We ran r²SCAN on Sn3SiO8 in P2/m and found that its bulk modulus is 229 GPa. We ran MACE-MPA-0 (machine-learned potential) on Ta3NbN4O4 in Cm, monoclinic and found that its bulk modulus is 199 GPa. We ran PET-OMat-S (machine-learned potential) on MgCo6Si2Ge4 in P-6m2, hexagonal and found that its bulk modulus is 161 GPa. We ran Stillinger-Weber (force field) on Cd2Zn3S3Se2 in R3m, rhombohedral and found that its bulk modulus is 69 GPa. We ran MACE-MPA-0 (machine-learned potential) on Na2MgSeS in I2_12_12_1, orthorhombic and found that its bulk modulus is 26 GPa. We ran MACE-MPA-0 (machine-learned potential) on BaSrCd2As4O14 in P1 and found that its bulk modulus is 58 GPa. Experiment gives SnO (P4/nmm) a bulk modulus of 35 GPa. We ran DFT-LDA on alpha-SnO and found that its bulk modulus is 47 GPa. When In8TeSeS6 in Cm is calculated with PET-OMAD-S (machine-learned potential) (remark: doubtful: it relaxed to a cell whose proportions differ from the given one's by over 8%), the bulk modulus is 29 GPa. When TaW2Mo2N5 (tantalum tungsten molybdenum nitride) in P-6m2, hexagonal is calculated with GGA-PBE, the bulk modulus is 350 GPa. We ran DFT-LDA on Ca2MoWO8 (calcium molybdenum tungsten oxide) in I-4, tetragonal and found that its bulk modulus is 95 GPa. We ran r²SCAN on GeSiO4 in C222_1, orthorhombic and found that its bulk modulus is 19 GPa. When GaAlBi2 intermetallic in P3m1, trigonal is calculated with SevenNet-l3i5 (machine-learned potential), the bulk modulus is 39 GPa. We ran GGA-PBE on InGaAlAs3 in P3m1 and found that its bulk modulus is 55 GPa. When InGa2As2Sb in P3m1, trigonal is calculated with GGA-PBEsol, the bulk modulus is 59 GPa. We ran PET-OMat-S (machine-learned potential) on SrEuGe4 (strontium europium germanide) in I-4m2, tetragonal and found that its bulk modulus is 44 GPa. We ran SevenNet-0 (machine-learned potential) on CdHgZn3S5 in R3m and found that its bulk modulus is 61 GPa.